Calculated properties

compound  case  theory  remark  Ru 3d5/2 BE (vs. EF, one-point calibration to experiment) [eV]  binding energy offset of the ruthenium 3d5/2 photoemission peak from the substrate's own peak [eV]
bare (0001)-oriented ruthenium surface  surface Ru atom (bonded to 9 Ru, and to C and Ru of the adsorbate; 0.1 Å above the adsorbate-free surface's top heavy atom) beside intact adsorbed RuCp2, at a coverage of 0.99/nm²  PBEsol ΔSCF on r2SCAN+rVV10 geometries  its lab check passed, but had no case like this; partly dissociated, with a bond stretched by over 18%  279.86  -0.13